Computed values

| Crystal | Symmetry | Functional | Result | measured |
|---|---|---|---|---|
| AgBa3F48P8 | Fmm2, orthorhombic | r2SCAN | density ρ 3.14 g cm⁻³; decomposition energy ΔE_d (compound minus competing phases) 22 meV/atom; cohesive energy per atom 4.26 eV per atom | - |
| delafossite silver cobaltite | R-3m, rhombohedral | r2SCAN+U | density ρ 7.57 g cm⁻³; decomposition energy ΔE_d (compound minus competing phases) -84 meV/atom | - |
| CaInGaO4 | Pnma | r2SCAN | density ρ 5.18 g cm⁻³; cohesive energy per atom 5.01 eV per atom | - |
| Au2Ta | Immm, orthorhombic | r2SCAN | density ρ 18.57 g cm⁻³; cohesive energy per atom 4.99 eV per atom; electronic DOS g(E_F) 0.33 per eV per atom | - |
| cubic antiperovskite Mg3NSb | - | r2SCAN | density ρ 4.25 g cm⁻³; decomposition energy ΔE_d (compound minus competing phases) -35 meV/atom; cohesive energy per atom 3.25 eV per atom | - |
| inverse spinel cadmium thioindate | Imma, orthorhombic | r2SCAN | density ρ 4.80 g cm⁻³; decomposition energy ΔE_d (compound minus competing phases) 53 meV/atom; cohesive energy per atom 3.29 eV per atom | CdIn2S4 (Fd-3m): density 5 g/cm³ |
| F5O7RbW3 | C2/m, monoclinic | r2SCAN+rVV10 | density ρ 6.01 g cm⁻³; decomposition energy ΔE_d (compound minus competing phases) 42 meV/atom; cohesive energy per atom 5.76 eV per atom | - |
| HfSeZr | P4/nmm, tetragonal | r2SCAN | density ρ 9.05 g cm⁻³; decomposition energy ΔE_d (compound minus competing phases) 72 meV/atom; cohesive energy per atom 5.84 eV per atom; electronic DOS g(E_F) 0.42 per eV per atom | - |
| AlTiZn2 | P4/mmm, tetragonal | r2SCAN | density ρ 5.78 g cm⁻³; decomposition energy ΔE_d (compound minus competing phases) -13 meV/atom; cohesive energy per atom 3.16 eV per atom; electronic DOS g(E_F) 0.35 per eV per atom | - |
| K8Ba3HgIr4O16 | C2 | r2SCANh | density ρ 5.52 g cm⁻³; decomposition energy ΔE_d (compound minus competing phases) 65 meV/atom | - |
| I2Sb2V | R-3m, rhombohedral | r2SCAN+rVV10 | density ρ 5.51 g cm⁻³; decomposition energy ΔE_d (compound minus competing phases) 30 meV/atom; cohesive energy per atom 3.17 eV per atom | - |
| Ba3Nb32VO56 | Pm | r2SCAN | density ρ 6.24 g cm⁻³; decomposition energy ΔE_d (compound minus competing phases) 15 meV/atom; cohesive energy per atom 6.81 eV per atom | - |
| lead(II) zirconate (PbZrO3) | Amm2, orthorhombic | r2SCAN | density ρ 7.84 g cm⁻³; decomposition energy ΔE_d (compound minus competing phases) 38 meV/atom; cohesive energy per atom 6.09 eV per atom | PbZrO3 (Pbam): density 8.3 g/cm³ |
| S6TaTi2Tl | P-31m, trigonal | r2SCAN | density ρ 4.63 g cm⁻³; decomposition energy ΔE_d (compound minus competing phases) 24 meV/atom; cohesive energy per atom 5.04 eV per atom; electronic DOS g(E_F) 0.43 per eV per atom | - |
| B2BeO4 | R-3, rhombohedral | r2SCAN | density ρ 3.16 g cm⁻³; decomposition energy ΔE_d (compound minus competing phases) -14 meV/atom; cohesive energy per atom 6.60 eV per atom | - |
| Ba4Sr3IClF12 | P-6 | r2SCAN | density ρ 5.03 g cm⁻³; decomposition energy ΔE_d (compound minus competing phases) 49 meV/atom; cohesive energy per atom 5.21 eV per atom | - |